Crystal  Space group  Functional  Remark  E_mix (ref. Sn2TiSe6 and Sn2TiTe6, both P-31m) [meV atom⁻¹]
Sn2TiTe2Se4  C2/m  DFT-HSE06  doubtful: it includes the strain energy of another functional's geometry  17.47
Sn2TiTe3Se3  P1  DFT-HSE06  doubtful: it includes the strain energy of another functional's geometry  2.384